[LDA] GeAs₂Te₄ in R-3m, -1.2% [1-100] uniaxial strain (remark: without LO-TO splitting): top zone-centre optical mode = 201 1/cm
[r2SCAN] RhSn2 in Fm-3m (remark: without LO-TO splitting): top zone-centre optical mode = 162 1/cm
[HSE06] Mg₂IrPtCu₄ in I4/mmm (remark: without LO-TO splitting): top zone-centre optical mode = 318 1/cm
[r2SCAN] cadmium aluminate in P-42m (remark: doubtful: two programs disagree under PBEsol; without LO-TO splitting): top zone-centre optical mode = 734 1/cm